O-terminated TiN(111) with 1 ML O on the sites of the next N layer and H on 1/3 of the O atoms, tetraisopropoxohafnium adsorbed, 10 Pa gas pressure, 1.62 nm² cell; transition-state theory on r2SCAN+rVV10 (remark: not checked against measurements); log10(θ) at adsorption-desorption equilibrium for the intact molecule, 250 °C, reactions ignored: 0.0